ordered Zr0.5Ti0.5O in No. 157 by r2SCAN meta-GGA → net magnetization 0.00 μ_B/atom
AcB2Ir2 in No. 180 by DFT (PBE) → net magnetization 0.00 μ_B/atom
Ru8Th3Y5 in No. 221 by r2SCAN+rVV10 → net magnetization 0.00 μ_B/atom
BiPd2Tm5 in No. 140 by r2SCAN meta-GGA (remark: 4f moments left out) → net magnetization 0.00 μ_B/atom
LiCu3SiS4 in Pnma by r2SCAN+rVV10 → net magnetization 0.00 μ_B/atom
AlBrSe2Tl2 in No. 119 by HSE06+D3 → net magnetization 0.00 μ_B/atom
O16Pt7Th in No. 2 by r2SCAN meta-GGA → net magnetization 0.00 μ_B/atom
AgSn2Y5 in No. 63 by r2SCAN meta-GGA → net magnetization 0.05 μ_B/atom
gold (Au) by DFT (PBE) → net magnetization 0.00 μ_B/atom
AlIr6Rh in No. 225 by r2SCAN meta-GGA → net magnetization 0.00 μ_B/atom
Al2MgSe4 in No. 166 by HSE06+D3 → net magnetization 0.00 μ_B/atom
ThNiSb in F-43m by r2SCAN meta-GGA → net magnetization 0.00 μ_B/atom
PrFeSi in P4/nmm by DFT (PBEsol) (remark: 4f moments left out) → net magnetization 0.00 μ_B/atom
KAcPb2 in Fm-3m by r2SCAN+rVV10 → net magnetization 0.00 μ_B/atom
Ag3Br3Cs2Te in No. 4 by r2SCAN meta-GGA → net magnetization 0.00 μ_B/atom
Bi2CuKTe4 in No. 10 by r2SCAN+rVV10 → net magnetization 0.00 μ_B/atom
Ba2CaH6 in No. 147 by r2SCAN meta-GGA → net magnetization 0.00 μ_B/atom
O4SSc4Se in No. 164 by r2SCAN+rVV10 → net magnetization 0.00 μ_B/atom
I4MgSn in No. 12 by r2SCAN+rVV10 → net magnetization 0.00 μ_B/atom
ReMn2Ir3 in P4/mmm by r2SCAN meta-GGA → net magnetization 0.15 μ_B/atom
CdNiTb in No. 63 by r2SCAN meta-GGA (remark: 4f moments left out) → net magnetization 0.00 μ_B/atom
LiCu2P in P-3m1 by r2SCAN meta-GGA → net magnetization 0.00 μ_B/atom
ordered Ba0.5Sr0.5FeO3 in No. 123 by r2SCAN meta-GGA (remark: the magnetic order is undecided) → net magnetization 0.80 μ_B/atom
AsPRh6Si in No. 156 by r2SCAN meta-GGA → net magnetization 0.00 μ_B/atom